DFT results

crystal; symmetry; theory; result
Sr5Sn2Bi; I4/mcm; r²SCAN; "zz component of the Sn electric-field-gradient tensor in its principal axis system 23.2 ×10²¹ V/m²; EFG asymmetry parameter η at the Sn site 0.24; zz component of the Bi electric-field-gradient tensor in its principal axis system 5.35 ×10²¹ V/m²; EFG asymmetry parameter η at the Bi site 0.00; Bi quadrupolar coupling constant CQ (absolute value) 54.6 MHz; maximum bismuth nuclear quadrupole resonance (NQR) frequency 9.10 MHz"
YPtGeSi; Cmcm; r²SCAN; "ε1 at 633 nm 1.2; imaginary part of the dielectric constant at a wavelength of 633 nm 15"
Rb2AgPa2Se6; C2/m; r2SCAN+rVV10; "me* along b 5.2 m_0; electron effective mass along a 5.6 m_0"
Sr2Mn3(HPO4)2(PO4)2; P21/c; r2SCAN+U shifted to the HSE06 gap; "refractive index at 589 nm for light polarized at 4° to a 1.66; refractive index nb at 589 nm 1.67; refractive index at 589 nm for light polarized nearly perpendicular to the ab plane 1.68"